Computed values

Compound	Space group	System	Method	Remark	Result
Pt₂Co₅NiGe₄	Fmm2, No. 42	-	MACE-MPA-0 (machine-learned potential)	-	formation energy -0.17 eV/atom
MgYZr₂C	P4/mmm, No. 123	-	DFT (LDA)	-	cell volume per atom 20.0 Å³/atom
Al₅P₂As₂Bi	R3m, No. 160	(0001) plane strained biaxially by -1%	DFT (PBEsol)	-	near-Fermi-level density of states (DOS, window half-width ≈ 0.2 eV) 0.098 states/eV per atom; elastic strain energy 2.046 meV/atom; ⟨σ∥⟩ (tension positive) -1.352 GPa
Ru₃Al₅	Amm2, No. 38	-	BEEF-vdW	-	cell volume per atom 14.5 Å³/atom
Ba₂CaSnSe₄	P2/m, No. 10	-	DFT (PBEsol)	-	computed band gap 1.35 eV
Ca2IrZn6	P-3m1	-	hybrid DFT (HSE06)	-	computed band gap 0.00 eV
KNa2SbSe3S	Cm	-	DFT (r2SCAN)	-	lowest optical-branch frequency at the BZ center (negative for an imaginary mode) 50.48 cm^-1; one-third of the trace of the high-frequency dielectric tensor 4.480; direction-averaged n(0) 2.117
Zr₂Ta₂Cu	I4/mmm, No. 139	-	DFT (r2SCAN)	-	cell volume per atom 18.8 Å³/atom
Nb₃Pd	Cmmm, No. 65	-	DFT (r2SCAN)	-	near-Fermi-level density of states (DOS, window half-width ≈ 0.2 eV) 0.803 states/eV per atom; mean magnitude of the group velocity on the Fermi surface 4.781 10⁵ m/s; orientationally averaged unscreened plasma frequency 6.047 eV; direction-averaged resistivity scaling figure of merit (ρ0λ) 7.970 10⁻¹⁶ Ω m²
BaZnSi₂N₄	I4̄, No. 82	-	DFT (PBEsol)	doubtful	one-third of the trace of the high-frequency dielectric tensor 6.650; direction-averaged n(0) 2.579
Ra₃BaO₄	Cmmm, No. 65	-	optPBE-vdW	doubtful	harmonic mean of the directional hole effective masses 0.962 m_e
AlIn₂B₂As₅	Cm, No. 8	-	GW (G₀W₀@HSE06)	-	computed band gap 1.08 eV
TiNbRu₂	Cmcm, No. 63	-	OFR2	doubtful: the average over energy may be far from the value at the Fermi level itself, and can even change the other way	near-Fermi-level density of states (DOS, window half-width ≈ 0.2 eV) 1.093 states/eV per atom
In₂SnI₄	C2/m, No. 12	pressurized to 1.5 GPa	DFT (r2SCAN)	-	computed band gap 0.85 eV
SrAgZnGa	R3m, No. 160	-	DFT (PBEsol)	without LO-TO splitting	maximum zone-center phonon frequency (no LO-TO splitting) 193 cm^-1
Ni₂Al	P6̄2m, No. 189	-	DFT (PBEsol)	-	near-Fermi-level density of states (DOS, window half-width ≈ 0.2 eV) 0.652 states/eV per atom